Crystal & System & Method & Remark & Result \\
\hline
gaseous WClBr & name: bromochlorotungsten & ωB97M-V//ωB97X-D3(BJ) & a ground state's spin is unsure & W 5d share of the orbital emptied by vertical ionization 69 %; Br 4p share of the orbital emptied by vertical ionization 16 %; Cl 3p share of the orbital emptied by vertical ionization 13 %; root-mean-square radius of the orbital emptied by vertical ionization 1.7 Å \\
gaseous W(CO)4(NCMe) & name: (acetonitrile)tetracarbonyltungsten & ωB97M-V//ωB97X-D3(BJ) & - & W 5d share of the orbital emptied by vertical ionization 60 %; O 2p share of the orbital emptied by vertical ionization 21 %; C 2p share of the orbital emptied by vertical ionization 16 %; root-mean-square radius of the orbital emptied by vertical ionization 1.9 Å \\
gaseous WH2F3 & name: trifluorodihydridotungsten & ωB97M-V//ωB97X-D3(BJ) & - & W 5d share of the orbital emptied by vertical ionization 78 %; F 2p share of the orbital emptied by vertical ionization 19 %; root-mean-square radius of the orbital emptied by vertical ionization 1.3 Å \\
gaseous WCp2H2 & name: bis(cyclopentadienyl)dihydridotungsten & ωB97M-V//ωB97X-D3(BJ) & - & W 5d share of the orbital emptied by vertical ionization 75 %; C 2p share of the orbital emptied by vertical ionization 22 %; root-mean-square radius of the orbital emptied by vertical ionization 1.7 Å \\
gaseous W(CO)4(N2) & name: tetracarbonyl(dinitrogen)tungsten & ωB97M-V//ωB97X-D3(BJ) & - & W 5d share of the orbital emptied by vertical ionization 65 %; O 2p share of the orbital emptied by vertical ionization 18 %; C 2p share of the orbital emptied by vertical ionization 10 %; N 2p share of the orbital emptied by vertical ionization 5 %; root-mean-square radius of the orbital emptied by vertical ionization 1.9 Å \\
gaseous W(C2H4)(CO)5 & name: pentacarbonyl(ethylene)tungsten & ωB97M-V//ωB97X-D3(BJ) & - & W 5d share of the orbital emptied by vertical ionization 63 %; O 2p share of the orbital emptied by vertical ionization 19 %; C 2p share of the orbital emptied by vertical ionization 14 %; root-mean-square radius of the orbital emptied by vertical ionization 1.9 Å \\
gaseous WO(OMe) & name: methoxooxotungsten & ωB97M-V//ωB97X-D3(BJ) & - & W 5d share of the orbital emptied by vertical ionization 44 %; W 6s share of the orbital emptied by vertical ionization 37 %; O 2p share of the orbital emptied by vertical ionization 13 %; share of the orbital emptied by vertical ionization that lies outside the free atoms' occupied shells 5 %; root-mean-square radius of the orbital emptied by vertical ionization 1.5 Å \\